DFT results

At the PET-MAD-S 1.6 (machine-learned potential) level, a sheet of PtSnNbSe5S shows an E_mix (reference: NbSnPtS6 and NbSnPtSe6 sheets of the same type) of -4.114 meV per atom.